formula; space group; method; absorption of a small sphere in water (400 to 700 nm) [μm²/μm³]; absorption of a small sphere in water (700 to 1350 nm) [μm²/μm³]
Ca2PtCu3Sn4; P-4m2; r2SCAN; 24; 4.7
Zr₆IrPd₅; No. 71; r2SCAN; 24; 4.5
MgTi₂Rh₃; No. 123; r2SCAN; 10; 5.5
Ca₂Lu₂Sn₂O; No. 139; r2SCAN; 15; 5.3
La₃CoBi; No. 221; r2SCAN+rVV10; 13; 7.5
Sc₃Ag₂; No. 139; r2SCAN; 26; 8.6
Hg₂TeSe; No. 160; r2SCAN+rVV10; 13; 2.7
Sr8Pt2Au3; Cmmm; r2SCAN; 43; 6.5
Ir₂PdSn₄; No. 166; r2SCAN; 15; 6.6
Mg₄AgAu₂; No. 166; r2SCAN; 17; 2.3
CsPaPt₂Sb₂; No. 164; r2SCAN+rVV10; 13; 4.8
Ti₂MnRh; No. 225; r2SCAN; 7.6; 2.5
Sc₇Au₂Te₂; No. 44; r2SCAN; 19; 6.6
Y₂Pd₃Ga₄; No. 64; r2SCAN; 23; 4.5
PtAgAu₂; No. 65; r2SCAN; 20; 4.8
YHf₂Rh₂; No. 139; r2SCAN; 15; 5.9
Y₄RhPd₂; No. 166; r2SCAN; 27; 7.3
La₂YPt₉; No. 166; r2SCAN; 14; 4.4
LaCoGa; No. 14; r2SCAN; 13; 5.4
Sr₃Pd₄Zn₄; No. 217; r2SCAN; 29; 5.5
Ca₆PdPt₅; No. 65; r2SCAN; 30; 3.2
Ba₈IrPt₂Au; No. 65; r2SCAN; 30; 7.7
Sc₄CBi₂; No. 139; r2SCAN; 11; 9.6
La₂MoC₂; No. 62; r2SCAN; 18; 6.1
Ta3Cr8Ga; P3m1; r2SCAN; 8.3; 3.2
SrCaMg₂In₂; No. 164; r2SCAN; 21; 6.1
Y₅Zn₂Sb; No. 140; r2SCAN; 24; 6.2
BaSn₄; No. 139; r2SCAN; 12; 3.9
Rh₂AuZn₈; No. 12; r2SCAN; 17; 4.6
Hf₆ZnAs₂; No. 189; r2SCAN; 14; 4.1
Sr₂NiPdAl₄; No. 38; r2SCAN; 24; 7.2
La₂MgCoSb; No. 123; r2SCAN+rVV10; 12; 6.3